Within r2SCAN, monoclinic PdAl4F15 [C2, no. 5] is found to have a formation energy from the elements of -3.35 eV/atom.
Within r²SCAN+rVV10, MgGe8Te2 [P-3m1] is found to have a formation energy from the elements of -0.15 eV/atom.
monoclinic BiV2O4 [Cc, no. 9] was studied in r2SCAN, where its formation energy from the elements equals -2.19 eV/atom.
Within r²SCAN+U, Sr10Fe5WMo4O30 [P-1] is found to have a formation energy from the elements of -2.58 eV/atom.
Within r2SCAN, orthorhombic Tl2SiO5 [Pnnm, no. 58] is found to have a formation energy from the elements of -1.53 eV/atom.
trigonal TiTaAuN [P-3m1, no. 164] was studied in r2SCAN, where its formation energy from the elements equals -0.99 eV/atom.
triclinic PdV2O6 [P-1, no. 2] was studied in r²SCAN+U+rVV10, where its formation energy from the elements equals -1.90 eV/atom.
Within r2SCAN, trigonal LiNb2CO2 [P-3m1, no. 164] is found to have a formation energy from the elements of -1.87 eV/atom.